{"compound": "Hf2Si contact to Si(110), with Ti segregated at the interface", "method": "DFT (r2SCAN)", "interfacial energy σ [J/m^2]": 0.69}